First-principles data

We ran DFT-PBE on ordered Sn0.5Ge0.5 (R-3m, rhombohedral) and found that its volume is 29.9 Å³/atom.
When InGaS3 (R32, rhombohedral) is calculated with PET-MAD-S 1.6 (machine-learned potential), the volume is 20.2 Å³/atom.